DFT results

- interstitial O near the interface of amorphous HfO2 on amorphous InGaZn4O7, 1.6 Å into the amorphous HfO2 from interface 2, bonded to 1 O at charge +2, bonded to 1 Hf + 1 In + 2 Zn at charge -2: TASK (remark: one site in one model; the defect moves or rebonds away from this site; its depth differs with its charge; the same calculation in HSE06 missed its lab check) E<sub>t</sub> − E<sub>v</sub> (+1/-1), a-InGaZn<sub>4</sub>O<sub>7</sub> 1.02 eV, E<sub>t</sub> − E<sub>v</sub> (-1/-2), a-InGaZn<sub>4</sub>O<sub>7</sub> 1.17 eV
- O_i point defect near the interface of a-Al<sub>2</sub>O<sub>3</sub> on a-InGaZn<sub>4</sub>O<sub>7</sub>, 0.3 Å into the amorphous Al2O3 from interface 2, bonded to 3 Al at charge 0, bonded to 3 Al at charge -2: HSE06 (remark: one site in one model; a metastable level; the defect moves or rebonds away from this site; not converged with the cell's size; this method missed its lab check) E<sub>t</sub> − E<sub>v</sub> (0/-1), a-InGaZn<sub>4</sub>O<sub>7</sub> 1.86 eV, E<sub>C</sub> − E<sub>t</sub> (0/-1, a-InGaZn<sub>4</sub>O<sub>7</sub>) 0.61 eV, E<sub>t</sub> − E<sub>v</sub> (0/-1), a-Al<sub>2</sub>O<sub>3</sub> 1.83 eV, E<sub>C</sub> − E<sub>t</sub> (0/-1, a-Al<sub>2</sub>O<sub>3</sub>) 3.60 eV, E<sub>t</sub> − E<sub>v</sub> (-1/-2), a-InGaZn<sub>4</sub>O<sub>7</sub> 1.41 eV, E<sub>C</sub> − E<sub>t</sub> (-1/-2, a-InGaZn<sub>4</sub>O<sub>7</sub>) 1.06 eV